First-principles data

Calculations on ordered Cd₀.₄Mg₀.₄Zn₀.₂Te (space group R3m, No. 160) with LDA yield a harmonic average of the effective mass of holes over crystal directions of 0.228 mₑ.
Calculations on GeSnSeTe (space group R3m) with LDA (remark: doubtful) yield a harmonic average of the effective mass of holes over crystal directions of 0.189 mₑ.
Calculations on BaPbZr2O6 (space group P4/mmm) with GLLB-SC (remark: doubtful) yield a harmonic average of the effective mass of holes over crystal directions of 1.605 mₑ.
Calculations on Ca3NAs (space group Pnma) with PW91 yield a harmonic average of the effective mass of holes over crystal directions of 0.257 mₑ.
With PBE, we obtain for YScN₂ (space group P3m1, No. 156) a harmonic average of the effective mass of holes over crystal directions of 0.447 mₑ.
With PBE, we obtain for ordered Na₀.₅Li₀.₅NbO₃ (space group R3, No. 146) a harmonic average of the effective mass of holes over crystal directions of 2.957 mₑ.
With PBEsol, we obtain for Ga₃PAsSb (space group Imm2, No. 44) (uniaxially strained by +1.2% along [001]) (remark: doubtful: the gap is so narrow that the bands may be inverted) a harmonic average of the effective mass of holes over crystal directions of 0.054 mₑ.
With r2SCAN, we obtain for ordered Sc₀.₄In₀.₂Al₀.₄N (space group Immm, No. 71) (uniaxially strained by -3% along [100]) a harmonic average of the effective mass of holes over crystal directions of 0.522 mₑ, an E(ε) − E(0) of 13.69 meV/atom and a uniaxial stress (tension positive) of -13.90 GPa.